First-principles data

* Ga2NP in P3m1: GGA-PBEsol (remark: doubtful: the result may have an error that comes from the set-up or the analysis) mean distance from the Ga site to its first shell of neighbours 2.142 Å
* Ga8P3NAs4 in R3m: GGA-PBEsol (remark: doubtful: the result may have an error that comes from the set-up or the analysis) mean distance from the Ga site to its first shell of neighbours 2.310 Å
* Ga6PNAs4 in Pmm2: GGA-PBEsol (remark: doubtful: the result may have an error that comes from the set-up or the analysis) mean distance from the Ga site to its first shell of neighbours 2.313 Å
* GaBNP in Cm: GGA-PBEsol mean distance from the Ga site to its first shell of neighbours 1.962 Å
* Ga6N5As in Cm: r²SCAN mean distance from the Ga site to its first shell of neighbours 1.992 Å
* Ga3NPAs in Imm2: GGA-PBEsol (remark: doubtful: the result may have an error that comes from the set-up or the analysis) mean distance from the Ga site to its first shell of neighbours 2.235 Å
* GaAlO3 in Cm: r²SCAN mean distance from the Ga site to its first shell of neighbours 1.929 Å
* InGa3O6 in Cm: GGA-PBEsol mean distance from the Ga site to its first shell of neighbours 2.068 Å
* GaB2N2Sb in Cm: GGA-PBEsol mean distance from the Ga site to its first shell of neighbours 1.950 Å
* Ga2Ge2Se2S3 in P3m1, at the lattice parameters of Sc2Ge2Se2S3: rev-vdW-DF2 (remark: doubtful: the result may have an error that comes from the set-up or the analysis) mean distance from the Ga site to its first shell of neighbours 2.584 Å